Crystal & Symmetry & Case & Method & Theoretical smallest direct gap [eV] \\
\hline
AlK₃P₂ & Ibam, #72 & +1.6% biaxial strain in the (001) plane & DFT-HSE06 & 1.468 \\